| Crystal | Symmetry | Theory | Mean interband ε2 from 800 to 2500 nm |
|---|---|---|---|
| ScZrRuZn | P4mm, #99 | r2SCAN | 20 |
| Ti₃Rh₄Cu | P4/mmm, #123 | r2SCAN | 36 |
| Pd₂Cu₂Zn₃ | C2/m, #12 | r2SCAN | 16 |
| Ca6CuAg5 | Cmmm | r2SCAN | 3.6 |
| V5Cr4Ni | P4/mmm | r2SCAN | 33 |
| CaPdSn₂ | P2₁/m, #11 | r2SCAN | 21 |
| Cu₃Au₂Ga | Cmmm, #65 | r2SCAN | 27 |
| Sc₆Al₂CO | Fm3̄m, #225 | r2SCAN | 8.3 |